Computed values

## cristobalite-like GeSe2 [I-42d], lithium replacing germanium (Li_Ge)
DD-RSH-CAM results
remark: a charge may not be stable
zero-phonon line (ZPL) for electron capture at q = 0: 1.82 eV
relaxation energy for electron capture in charge state 0: 0.64 eV
average vibrational quantum for electron capture by a centre of charge 0: 23 meV
S (Huang–Rhys, lower bound) for e⁻ capture at q = 0: 28.1
classical ΔE_b for nonradiative electron capture at charge 0: 0.55 eV
luminescence band maximum for radiative capture of an electron by the defect with charge 0: 1.18 eV

## ZrSiO4 [I41/amd], Fe on Si's site
r2SCAN with HSE06 band edges results
remark: this method missed its lab check on levels
zero-phonon line (ZPL) for electron capture at q = 0: 4.08 eV
relaxation energy for electron capture in charge state 0: 1.17 eV
average vibrational quantum for electron capture by a centre of charge 0: 87 meV
S (Huang–Rhys, lower bound) for e⁻ capture at q = 0: 13.4
classical ΔE_b for nonradiative electron capture at charge 0: 1.81 eV
emission bandwidth at 300 K for electron capture by a center of charge 0: 0.78 eV

## Al4Sb3As [P-43m], phosphorus replacing aluminum (P_Al), an ordered alloy
HSE06 results
zero-phonon line (ZPL) for electron capture at q = +1: 0.78 eV
relaxation energy for electron capture in charge state +1: 0.19 eV
average vibrational quantum for electron capture by a centre of charge +1: 23 meV
S (Huang–Rhys, lower bound) for e⁻ capture at q = +1: 8.0
classical ΔE_b for nonradiative electron capture at charge +1: 0.48 eV
luminescence band maximum for radiative capture of an electron by the defect with charge +1: 0.60 eV

## zinc-blende ZnS, tantalum replacing zinc (Ta_Zn)
DD-RSH-CAM results
zero-phonon line (ZPL) for electron capture at q = +2: 2.53 eV
relaxation energy for electron capture in charge state +2: 0.37 eV
average vibrational quantum for electron capture by a centre of charge +2: 37 meV
S (Huang–Rhys, lower bound) for e⁻ capture at q = +2: 9.9
classical ΔE_b for nonradiative electron capture at charge +2: 3.17 eV
luminescence band maximum for radiative capture of an electron by the defect with charge +2: 2.16 eV

## rhombohedral LaAlO3 [R-3c], Pt on La's site
r2SCAN with HSE06 band edges results
zero-phonon line (ZPL) for electron capture at q = 0: 2.70 eV
relaxation energy for electron capture in charge state 0: 1.18 eV
average vibrational quantum for electron capture by a centre of charge 0: 69 meV
S (Huang–Rhys, lower bound) for e⁻ capture at q = 0: 17.2
classical ΔE_b for nonradiative electron capture at charge 0: 0.49 eV
emission bandwidth at 300 K for electron capture by a center of charge 0: 0.72 eV

## Al3InAs4 [P-43m], calcium replacing indium (Ca_In), an ordered alloy
DD-RSH-CAM results
remark: may be too deep; not converged with the cell's size; a lower state may be missing; this method missed its lab check on levels
zero-phonon line (ZPL) for electron capture at q = 0: 1.90 eV
relaxation energy for electron capture in charge state 0: 0.25 eV
average vibrational quantum for electron capture by a centre of charge 0: 26 meV
S (Huang–Rhys, lower bound) for e⁻ capture at q = 0: 9.5
classical ΔE_b for nonradiative electron capture at charge 0: 2.72 eV
luminescence band maximum for radiative capture of an electron by the defect with charge 0: 1.65 eV

## stibnite Sb2S3 [Pnma], vanadium replacing antimony, on the 4c site with 5 S neighbours at a mean 2.70 Å
HSE06 results
remark: this method missed its lab check on levels
zero-phonon line for hole capture in charge state -1: 0.93 eV
structural relaxation energy after a defect of charge -1 captures a hole: 0.40 eV
avg. phonon energy (h⁺ capture at q = -1): 31 meV
lower limit of the Huang-Rhys parameter for hole capture at q = -1: 13.0
classical barrier for nonradiative hole capture in charge state -1: 0.17 eV
peak emission energy E_em for hole capture at charge -1 (if radiative): 0.52 eV

## wurtzite CdSe, niobium replacing cadmium (Nb_Cd)
HSE06 results
zero-phonon line (ZPL) for electron capture at q = +2: 0.99 eV
relaxation energy for electron capture in charge state +2: 0.30 eV
average vibrational quantum for electron capture by a centre of charge +2: 23 meV
S (Huang–Rhys, lower bound) for e⁻ capture at q = +2: 13.0
classical ΔE_b for nonradiative electron capture at charge +2: 0.39 eV
luminescence band maximum for radiative capture of an electron by the defect with charge +2: 0.69 eV